Calculated properties

a Si dangling bond (backed by three Si) near the interface of HfSiO4 on Si(001), 0.6 Å into the Si from interface 1, the upper (001) face of Si against HfSiO4, total charge 0, reaction: Si• + H2S → Si-SH + H; hybrid DFT (HSE06) (remark: one path at one site in one model; the released atom ends up bonded, not free; an end point may not be fully relaxed; the path dips below its start; not checked against measurements); energy of the initial state with respect to the neutral dangling bond plus free H2S 0.65 eV
gallium dangling bond back-bonded to three nitrogen atoms near the interface of SiO2 on polar Al0.25Ga0.75N faces, 0.6 Å into the Al0.25Ga0.75N from interface 1, the metal face, (0001), of Al0.25Ga0.75N against SiO2, total charge 0, reaction: among the atoms of Ga• + H2S, a step that breaks Ga-O and S-H and forms Al-S, Ga-O and O-H; RPBE (remark: one path at one site in one model; not checked against measurements); energy of the initial state with respect to the neutral dangling bond plus free H2S 1.03 eV; FS energy referenced to the separated reactants, neutral dangling bond and gas-phase H2S 0.70 eV